Calculated properties

We ran r2SCAN on the Ba₂RhPd (0 0 1) surface (space group Pmma) and found that its surface energy is 0.3 J/m^2.

We ran r2SCAN on the CoNi₃Si₈ (1 1 0) surface (space group Pm-3m) (without spin polarization) and found that its surface energy is 1.5 J/m^2.

We ran r2SCAN+U on Ni₁₃MnO₁₄ (space group P-1) and found that its G is 104 GPa and its tensile modulus is 268 GPa.

We ran r2SCAN+rVV10 on ordered Ba₂AgAsSe₀.₅S₀.₅ (space group P-3m1) and found that its E_form is -1.5 eV per atom.

When B5C2N5 (space group P2/c) is calculated with HSE06, the calculated minimum direct energy gap is 1.99 eV.

We ran vdW-DF-cx on CsSi3BP4 (space group C2/m) and found that its net spin moment is 0.0 μ_B/atom.

We ran r2SCAN on NiTi₂Mo₇S₁₈ (space group Cm) and found that its net spin moment is 0.0 μ_B/atom.

When Ti3Mo2Si3C (space group P63/mcm) is calculated with r2SCAN, the net spin moment is 0.0 μ_B/atom.

When Mg₁₃GeTe₇Se₇ (space group R3) is calculated with HSEsol, the calculated energy gap including spin-orbit interaction is 1.70 eV, the volumetric mass density is 3.69 g/cc and the E_hull (compound itself excluded from the hull) is 76 meV/atom.

When Lu₃AlC₃ (space group Pnma) is calculated with r2SCAN, the E_form is -0.5 eV per atom.

When YOsIr (space group Imma) is calculated with r2SCAN, the net spin moment is 0.0 μ_B/atom.

We ran r2SCAN on MgZnBe2Te4 (space group P21) and found that its net spin moment is 0.0 μ_B/atom.